Calculated properties

With r2SCAN meta-GGA, we obtain for RhNiCu2Al4 [Imm2] a N(E) within ~0.4 eV of E$_F$ of 0.303 states/eV per atom.